{"compound": "MnSi2", "space_group": "P4/mmm", "system": "(001) surface", "method": "DFT-r2SCAN", "surface energy per unit area [J/m^2]": 2.05}
{"compound": "TaSeS", "space_group": "R3m", "system": "(0001) surface", "method": "r2SCAN+rVV10", "surface energy per unit area [J/m^2]": 0.19}
{"compound": "powellite (MoCaO4)", "system": "(101) surface", "method": "DFT-r2SCAN", "surface energy per unit area [J/m^2]": 0.67}
{"compound": "In7Te10", "space_group": "R32", "system": "(13-41) surface", "method": "r2SCAN+rVV10", "remark": "perhaps lowered by a distortion", "surface energy per unit area [J/m^2]": 0.42}
{"compound": "AsS3", "space_group": "I213", "system": "(100) surface", "method": "r2SCAN+rVV10", "remark": "perhaps lowered by a distortion", "surface energy per unit area [J/m^2]": 0.33}
{"compound": "ThSi3N", "space_group": "P-3m1", "system": "(10-12) surface", "method": "DFT-r2SCAN", "surface energy per unit area [J/m^2]": 1.27}
{"compound": "K2S2O7", "space_group": "C2/c", "system": "(310) surface", "method": "DFT-r2SCAN", "remark": "perhaps lowered by a distortion", "surface energy per unit area [J/m^2]": 0.24}
{"compound": "GaTi2Ge2Sb", "space_group": "Cmcm", "system": "(010) surface", "method": "DFT-r2SCAN", "surface energy per unit area [J/m^2]": 0.75}
{"compound": "Cs9Pd5C5", "space_group": "R-3", "system": "(0001) surface", "method": "DFT-r2SCAN", "surface energy per unit area [J/m^2]": 0.27}
{"compound": "AlCd2LiTe4", "space_group": "I-4", "system": "(100) surface", "method": "DFT-r2SCAN", "surface energy per unit area [J/m^2]": 0.49}
{"compound": "NbTlO3", "space_group": "Amm2", "system": "(211) surface", "method": "DFT-r2SCAN", "surface energy per unit area [J/m^2]": 0.51}
{"compound": "Rh3Ni13Mg6Si7", "space_group": "R3m", "system": "(10-17) surface, no spin", "method": "DFT-r2SCAN", "surface energy per unit area [J/m^2]": 1.94}
{"compound": "InPd8B", "space_group": "P3m1", "system": "(10-11) surface", "method": "DFT-r2SCAN", "surface energy per unit area [J/m^2]": 1.46}
{"compound": "InPtMg2", "space_group": "P63/mmc", "system": "(10-13) surface", "method": "DFT-r2SCAN", "surface energy per unit area [J/m^2]": 1.03}
{"compound": "Sr3IrO6", "space_group": "R-3c", "system": "(10-14) surface", "method": "DFT-r2SCAN", "surface energy per unit area [J/m^2]": 1.06}
{"compound": "GaCo2Ta2Sb", "space_group": "P-4m2", "system": "(100) surface, no spin", "method": "r2SCAN+rVV10", "surface energy per unit area [J/m^2]": 2.79}
{"compound": "InCu2Ca", "space_group": "Fm-3m", "system": "(311) surface", "method": "DFT-r2SCAN", "remark": "perhaps lowered by a distortion", "surface energy per unit area [J/m^2]": 0.75}
{"compound": "Sr8ON4", "space_group": "F-43m", "system": "(100) surface", "method": "r2SCAN+rVV10", "surface energy per unit area [J/m^2]": 0.56}
{"compound": "Pd2Se", "space_group": "Pnma", "system": "(111) surface", "method": "DFT-r2SCAN", "surface energy per unit area [J/m^2]": 0.51}
{"compound": "PdW2Ta", "space_group": "P42/mmc", "system": "(102) surface", "method": "DFT-r2SCAN", "surface energy per unit area [J/m^2]": 2.75}
{"compound": "Al3RuO6", "space_group": "R32", "system": "(10-17) surface", "method": "DFT-r2SCAN", "remark": "may be polar", "surface energy per unit area [J/m^2]": 2.21}
{"compound": "Ga2Zn5Li4SiAs8", "space_group": "P-42m", "system": "(102) surface", "method": "DFT-r2SCAN", "surface energy per unit area [J/m^2]": 0.58}
{"compound": "HgAg2SiSe2S2", "space_group": "C2", "system": "(100) surface", "method": "DFT-r2SCAN", "remark": "may be polar", "surface energy per unit area [J/m^2]": 0.77}
{"compound": "LiZn2GaO4", "space_group": "Pmn21", "system": "(120) surface", "method": "DFT-r2SCAN", "surface energy per unit area [J/m^2]": 1.12}